## Sc2Zr3Ru2 (space group C2/m)
DFT (r2SCAN) results
elastic constant C$_{46}$: 3.5 GPa